P42/mnm MoO2(100) on I-42d AgAlTe2(103), fit 2 by r2SCAN+rVV10 with HSE06 band edges (remark: this method failed a lab check: a barrier's change between two metals on one substrate) → φBn 1.56 eV, φBp 0.403 eV